Q: What does DFT-r2SCAN give for the recoil ejection of HfCl from the surface of initially bare monoclinic HfO2(-111), then modified (added HCl: 0.8 per nm²) (kick along the outward normal to the group HfCl as a whole with ligands that it shared with its neighbours, which has 6 Hf-O and 2 Cl-Hf bonds to the surface and whose Hf lies 1.82 Å below the highest atom, 1.31 nm² cell at 0 K) (remark: not checked against measurements)?
A: The frozen-atom removal energy (to take neutral HfCl far away with every atom frozen) is 24.07 eV.